Calculations on CrRu2MoN4 (chromium ruthenium molybdenum nitride) (P-3m1) with BLYP yield a DOS within ~0.2 eV of EF of 1.002 states/eV per atom.